As3 Ga5 P1 Sb1 (11-20) (#160), 8.1 Å thick film by DFT (r2SCAN) → theoretical bandgap energy 1.20 eV
Au5 Cu6 Zn1 (001) (#71), 11.8 Å thick film by hybrid DFT (HSE06) → theoretical bandgap energy 0.00 eV
rock-salt GaN (Fm-3m), (110) surface, 7.5 Å film by hybrid DFT (HSE06) → theoretical bandgap energy 0.25 eV [expt.: bulk GaN (hexagonal, P63mc): band gap 3.5 eV (0 K)]
Co7 Mn3 (#123) by hybrid DFT (HSE06) (remark: not the ground state) → theoretical bandgap energy 0.00 eV
Te1 Ti5 (#65) by WC → theoretical bandgap energy 0.00 eV
SrCd2Ge2 (I4/mmm), (100) surface, 4.5 Å film by HISS → theoretical bandgap energy 0.00 eV
As1 Bi2 Se1 (#166) by DFT (r2SCAN) → theoretical bandgap energy 0.00 eV
Al1 Sb1 Te3 (010) (#11), 4.0 Å thick film by hybrid DFT (HSE06) → theoretical bandgap energy 2.34 eV